Simulation summary

Calculations on NaCl-type MgO with 2 Zr on Mg sites and 2 vacant Mg sites in 16 formula units (minimum-energy configuration among those sampled, fully optimized, C2/m symmetry, a ≤ b ≤ c in pseudocubic notation) with LDA (remark: the same calculation in r2SCAN+rVV10 missed its lab check) yield a soft-mode frequency along a of 383 cm-1, a soft-mode frequency along b of 239 cm-1, a soft-mode frequency along c of 239 cm-1, a soft-mode share of the ionic permittivity along a of 0.15, a soft-mode share of the ionic permittivity along b of 0.20 and a soft-mode share of the ionic permittivity along c of 0.20. With LDA, we obtain for perovskite SrZrO3 with 1 In for Zr and 1 Nb for Zr in 8 formula units (lowest arrangement found, stress-free, space group P-1, pseudocubic axes a ≤ b ≤ c) (remark: the same calculation in r2SCAN+rVV10 missed its lab check) a soft-mode frequency along a of 113 cm-1, a soft-mode frequency along b of 102 cm-1, a soft-mode frequency along c of 155 cm-1, a soft-mode share of the ionic permittivity along a of 0.15, a soft-mode share of the ionic permittivity along b of 0.12 and a soft-mode share of the ionic permittivity along c of 0.12.